Simulation summary

DFT-r2SCAN predicts that a neutral O vacancy (4-fold site) in ZrNbO4 (space group P-4m2) (24-atom cell) (remark: doubtful) has an average DOS within approximately ±0.4 eV of the Fermi level of 0.311 states/eV per atom.